According to RPBE//rev-vdW-DF2, the reaction Rh(acac)(cod)(g) + 11/2 N2H4(g) → Rh(s) + 11 HCN(g) + 2 CO(g) + 15 H2(g) (acac: acetylacetonate, cod: 1,5-cyclooctadiene) (remark: this method missed its lab check, putting depositions too far uphill) has a ΔE<sub>rxn</sub> (electronic) of 13.91 eV, a Gibbs reaction energy at 200 °C, all gases at 1 bar each of -4.88 eV, a Gibbs reaction energy at 300 °C, all gases at 1 bar each of -7.92 eV and a Gibbs reaction energy at 400 °C, all gases at 1 bar each of -11.01 eV.
At the rev-vdW-DF2 level, the reaction MoCl5(g) → Mo(s) + 5/2 Cl2(g) (remark: this method missed its lab check, putting depositions too far uphill) shows a ΔE<sub>rxn</sub> (electronic) of 4.97 eV, a Gibbs reaction energy at 200 °C, all gases at 1 bar each of 4.08 eV, a Gibbs reaction energy at 300 °C, all gases at 1 bar each of 3.91 eV and a Gibbs reaction energy at 400 °C, all gases at 1 bar each of 3.74 eV.
At the optB88-vdW//rev-vdW-DF2 level, the reaction Ru(cod)(CO)3(g) + 2 CH3CH2OH(g) → Ru(s) + 2 CH3CHO(g) + 4 C2H4(g) + 3 CO(g) (cod: 1,5-cyclooctadiene) (remark: this method missed its lab check, putting depositions too far uphill) shows a ΔE<sub>rxn</sub> (electronic) of 5.30 eV, a Gibbs reaction energy at 200 °C, all gases at 1 bar each of -0.06 eV, a Gibbs reaction energy at 300 °C, all gases at 1 bar each of -1.05 eV and a Gibbs reaction energy at 400 °C, all gases at 1 bar each of -2.02 eV.
According to optB88-vdW//rev-vdW-DF2, the reaction TiCpCl3(g) + Si2Cl6(g) + 7 H2(g) → TiSi2(s) + 5/2 C2H4(g) + 9 HCl(g) (remark: this method missed its lab check, putting depositions too far uphill) has a ΔE<sub>rxn</sub> (electronic) of 8.11 eV, a Gibbs reaction energy at 200 °C, all gases at 1 bar each of 6.21 eV, a Gibbs reaction energy at 300 °C, all gases at 1 bar each of 5.76 eV and a Gibbs reaction energy at 400 °C, all gases at 1 bar each of 5.32 eV.
At the rev-vdW-DF2 level, the reaction IrCp(CO)2(g) + 25/4 O2(g) → Ir(s) + 5 CO2(g) + 2 CO(g) + 5/2 H2O(g) (remark: this method missed its lab check, putting depositions too far uphill) shows a ΔE<sub>rxn</sub> (electronic) of -25.23 eV, a Gibbs reaction energy at 200 °C, all gases at 1 bar each of -26.49 eV, a Gibbs reaction energy at 300 °C, all gases at 1 bar each of -26.77 eV and a Gibbs reaction energy at 400 °C, all gases at 1 bar each of -27.06 eV.
According to rev-vdW-DF2, the reaction Mo((CH3)3CN)2(N(CH3)2)2(g) + 4 Si2Cl6(g) → MoSi2(s) + 6 SiCl4(g) + 2 CH3C(CH2)CH3(g) + 4 HCN(g) + 5 H2(g) (remark: this method missed its lab check, putting depositions too far uphill) has a ΔE<sub>rxn</sub> (electronic) of 7.15 eV, a Gibbs reaction energy at 200 °C, all gases at 1 bar each of -2.19 eV, a Gibbs reaction energy at 300 °C, all gases at 1 bar each of -3.80 eV and a Gibbs reaction energy at 400 °C, all gases at 1 bar each of -5.41 eV.
According to r²SCAN+rVV10//rev-vdW-DF2, the reaction Co(acac)2(g) + 2 SiH2I2(g) → CoSi2(s) + 3 C2H2(g) + 4 CO(g) + 6 H2(g) + 2 I2(g) (acac: acetylacetonate) (remark: this method missed its lab check, putting depositions too far uphill) has a ΔE<sub>rxn</sub> (electronic) of 16.01 eV, a Gibbs reaction energy at 200 °C, all gases at 1 bar each of 6.59 eV, a Gibbs reaction energy at 300 °C, all gases at 1 bar each of 4.93 eV and a Gibbs reaction energy at 400 °C, all gases at 1 bar each of 3.27 eV.
According to r²SCAN+rVV10//rev-vdW-DF2, the reaction W((CH3)3CN)2(N(CH3)2)2(g) → W(s) + 3/2 CH3C(CH2)CH3(g) + 2 CH3NCH2(g) + 2 HCN(g) + 3 H2(g) (remark: this method missed its lab check, putting depositions too far uphill) has a ΔE<sub>rxn</sub> (electronic) of 8.10 eV, a Gibbs reaction energy at 200 °C, all gases at 1 bar each of 1.75 eV, a Gibbs reaction energy at 300 °C, all gases at 1 bar each of 0.64 eV and a Gibbs reaction energy at 400 °C, all gases at 1 bar each of -0.47 eV.
According to rev-vdW-DF2, the reaction Ni(acac)2(g) + 2 SiH3N(CH3)2(g) → NiSi2(s) + 2 CH3C(O)CHCCH2(g) + 2 CH3NCH2(g) + 3 H2(g) + 2 H2O(g) (acac: acetylacetonate) (remark: this method missed its lab check, putting depositions too far uphill) has a ΔE<sub>rxn</sub> (electronic) of 4.93 eV, a Gibbs reaction energy at 200 °C, all gases at 1 bar each of 0.11 eV, a Gibbs reaction energy at 300 °C, all gases at 1 bar each of -0.78 eV and a Gibbs reaction energy at 400 °C, all gases at 1 bar each of -1.67 eV.
At the RPBE//rev-vdW-DF2 level, the reaction 1/2 [ScBr3]2(g) + 3 [AlI3]2(g) + 6 H2(g) → Al3Sc(s) + 3 AlBrI2(g) + 12 HI(g) (remark: this method missed its lab check, putting depositions too far uphill) shows a ΔE<sub>rxn</sub> (electronic) of 13.14 eV, a Gibbs reaction energy at 200 °C, all gases at 1 bar each of 8.57 eV, a Gibbs reaction energy at 300 °C, all gases at 1 bar each of 7.73 eV and a Gibbs reaction energy at 400 °C, all gases at 1 bar each of 6.91 eV.
According to rev-vdW-DF2, the reaction 3 CoSi2(s) + [CoCl2]2(g) → 5 CoSi(s) + SiCl4(g) (remark: this method missed its lab check, putting depositions too far uphill) has a ΔE<sub>rxn</sub> (electronic) of -6.18 eV, a Gibbs reaction energy at 200 °C, all gases at 1 bar each of -5.70 eV, a Gibbs reaction energy at 300 °C, all gases at 1 bar each of -5.60 eV and a Gibbs reaction energy at 400 °C, all gases at 1 bar each of -5.50 eV.
At the r²SCAN+rVV10//rev-vdW-DF2 level, the reaction Co(CH2CHCH2)(CO)3(g) + 1/2 H2(g) → Co(s) + 3/2 C2H4(g) + 3 CO(g) (remark: this method missed its lab check, putting depositions too far uphill) shows a ΔE<sub>rxn</sub> (electronic) of 2.71 eV, a Gibbs reaction energy at 200 °C, all gases at 1 bar each of 0.44 eV, a Gibbs reaction energy at 300 °C, all gases at 1 bar each of -0.01 eV and a Gibbs reaction energy at 400 °C, all gases at 1 bar each of -0.44 eV.
At the r²SCAN+rVV10//rev-vdW-DF2 level, the reaction 7 CoSi(s) + Co(iPr-dad)2(g) → 4 Co2Si(s) + Si3N4(s) + 8 C(s) + 8 CH4(g) (iPr-dad: 1,4-diisopropyl-1,4-diazabutadiene) (remark: this method missed its lab check, putting depositions too far uphill) shows a ΔE<sub>rxn</sub> (electronic) of -11.01 eV, a Gibbs reaction energy at 200 °C, all gases at 1 bar each of -15.74 eV, a Gibbs reaction energy at 300 °C, all gases at 1 bar each of -16.58 eV and a Gibbs reaction energy at 400 °C, all gases at 1 bar each of -17.40 eV.
At the optB88-vdW//rev-vdW-DF2 level, the reaction 2 Ru(dmbd)(CO)3(g) + 6 SiH3Cl(g) → Ru2Si3(s) + 3 SiCl2(g) + 6 C2H2(g) + 6 CO(g) + 13 H2(g) (dmbd: 2,3-dimethylbutadiene) (remark: this method missed its lab check, putting depositions too far uphill) shows a ΔE<sub>rxn</sub> (electronic) of 21.49 eV, a Gibbs reaction energy at 200 °C, all gases at 1 bar each of 6.37 eV, a Gibbs reaction energy at 300 °C, all gases at 1 bar each of 3.67 eV and a Gibbs reaction energy at 400 °C, all gases at 1 bar each of 0.95 eV.
According to rev-vdW-DF2, the reaction Al(CH3CH(CH2)CH3)3(g) + Ti(C6H6)2(g) → TiAl(s) + 21/8 CH3C(CH2)CH3(g) + 9/2 CH3CCH(g) (remark: this method missed its lab check, putting depositions too far uphill) has a ΔE<sub>rxn</sub> (electronic) of 9.16 eV, a Gibbs reaction energy at 200 °C, all gases at 1 bar each of 4.21 eV, a Gibbs reaction energy at 300 °C, all gases at 1 bar each of 3.27 eV and a Gibbs reaction energy at 400 °C, all gases at 1 bar each of 2.34 eV.